First-principles data

| compound | system | functional | remark | segregation energy relative to the equivalent site in bulk TiSi2 (negative if bound), most stable site [eV] |
|---|---|---|---|---|
| S-for-Ti substitution at the (131) twin boundary of C54-TiSi2 | 1.37 solutes/nm², a < b < c setting | RPBE | not checked against measurements | -0.80 |